According to r2SCAN+U, the (11-23) surface of Ni3MnFeGaO8 (R3m) has a surface energy per unit area of 1.66 J/m2.